{"formula": "Cs2AgTaSe4", "sg": "Fddd", "xc": "DFT-HSE06", "theoretical band gap E_g [eV]": 2.97}
{"formula": "SrTiF5", "sg": "C2/c", "case": "at 1.5 GPa", "xc": "DFT-PBEsol", "remark": "doubtful: the gap is so narrow that the bands may be crossed or inverted", "theoretical band gap E_g [eV]": 0.11}